Calculated properties

With rVV10, we obtain for triclinic PtTeSe$_4$ (#2) a formation energy per atom of -0.12 eV per atom.
With DFT-HSE06, we obtain for cubic TaRuCu$_4$ (#216) (remark: doubtful: it includes the strain energy of another functional's geometry) a formation energy per atom of 0.03 eV per atom.
Calculations on hexagonal Sc$_6$RuGa$_2$ (#189) with r2SCAN+SOC (remark: doubtful: it includes the strain energy of another functional's geometry) yield a formation energy per atom of -0.52 eV per atom.
Calculations on hexagonal Ti$_6$CuTe$_2$ (#189) with PET-OMAD-S (machine-learned potential) yield a formation energy per atom of -0.43 eV per atom.
With DFT-HSE06, we obtain for orthorhombic Ba$_2$IrO$_3$ (#71) (remark: doubtful: it includes the strain energy of another functional's geometry) a formation energy per atom of -1.92 eV per atom.
Calculations on Ni2Ru2Co4Si3Ge (Pm) with DFT (LDA) (remark: doubtful: it includes the strain energy of another functional's geometry) yield a formation energy per atom of -0.43 eV per atom.
Calculations on trigonal Sr$_5$TaSb$_3$O$_{15}$ (#156) with DFT-HSE06 yield a formation energy per atom of -2.40 eV per atom.
Calculations on orthorhombic Zr$_2$InAl (#47) with DFT-r2SCAN yield a formation energy per atom of -0.44 eV per atom.